Simulation summary

Compound	Symmetry	System	Method	Remark	Result
ordered Ga0.5In1.5NSb	Pm	uniaxial strain ε = +1.2% along [001]	DFT-PBEsol	-	strain energy E_s 0.838 meV per atom; axial stress under uniaxial loading (tensile positive) 0.995 GPa
Hf2CN4	P-3m1	biaxially strained by +3% in the (0001) plane, cell otherwise fixed	DFT (r2SCAN)	-	theoretical minimum direct band gap 2.826 eV
C10H8Br2Cl2N2Pt	P-1	-	PET-MAD-S 1.6+D3(BJ) (machine-learned potential)	-	softest optical mode frequency at q = 0 (negative if unstable) 36.32 cm^-1
BaAgAlF6	P312	under 3 GPa pressure	hybrid DFT (HSE06)	-	theoretical minimum direct band gap 5.151 eV; median optical transition energy 16.76 eV
Sr2PI	R-3m	at the lattice parameters of Sr2AsI	hybrid DFT (HSE06)	-	⟨d_NN⟩ 3.197 angstrom; mean distance between the phosphorus site and the 6 closest atoms 3.060 angstrom
W3SeS	Cmcm	-	BEEF-vdW	doubtful	density of electronic states g(E) within roughly 0.2 eV on either side of the Fermi level 0.748 states/eV per atom
InGaAl4Sb4P2	Cm	-	r²SCAN+D3(BJ)	-	mean atomic volume 27 Å3/atom
Ca4Rh2Au2CN	I4/mmm	-	MACE-MPA-0 (machine-learned potential)	-	bulk modulus 76 GPa
Ca2LaYAl4Si4	C2/m	-	hybrid DFT (HSE06)	-	theoretical band gap 0.0 eV
In5Ga3Se7S	P3m1	at 1.5 GPa	r²SCAN+D3(BJ)	-	mean atomic volume 26 Å3/atom
UBi2O6	P-3m1	-	r²SCAN+D4	without LO-TO splitting	highest optical phonon frequency at Γ 643 cm^-1
Zr2CrAg	P4/mmm	-2% biaxial strain in the (001) plane	DFT (r2SCAN)	-	mean atomic volume 18 Å3/atom
PdSeBr	C2/m	on the lattice of PdSBr	r²SCAN+rVV10	doubtful	harmonic mean of the directional hole effective masses 1.385 m_0
MoNiB2	Pnma	-	SevenNet-l3i5 (machine-learned potential)	doubtful: it relaxed to a cell whose proportions differ from the given one's by over 8%	bulk modulus 302 GPa
Mg6SnO8	Fm-3m	ε_biax = +1.5% in the (001) plane	DFT (r2SCAN)	doubtful	harmonic mean of the directional hole effective masses 1.552 m_0
Ta2W3Sn	Cmmm	-	BEEF-vdW	-	mean atomic volume 18 Å3/atom
Sr2ZrO2Te2	I4/mmm	-	DFT-PBEsol	-	theoretical band gap 0.6 eV
NbWMo2Co12	P-6m2	-	DFT (r2SCAN)	-	net magnetic moment μ 0.3 Bohr magnetons per atom
MnCo7	Fm-3m	under 9 GPa pressure	SevenNet-l3i5 (machine-learned potential)	-	mean atomic volume 10 Å3/atom
C6H28N6S6Ge2	P-1	-	MACE-MPA-0 (machine-learned potential)	-	softest optical mode frequency at q = 0 (negative if unstable) 31.59 cm^-1
ordered Hf0.5Zr0.5SnSe4	P-1	-	rev-vdW-DF2	-	theoretical band gap 0.0 eV
C10H8BCl2N2	P-1	-	HSE06+D3	-	theoretical minimum direct band gap 0.399 eV
Fr4CdP2	R-3m	-	r²SCAN+SOC	-	theoretical minimum direct band gap 0.814 eV
HfTi2MoC2N2	C2	ordered, space group Imm2	TASK	-	density of electronic states g(E) within roughly 0.4 eV on either side of the Fermi level 0.325 states/eV per atom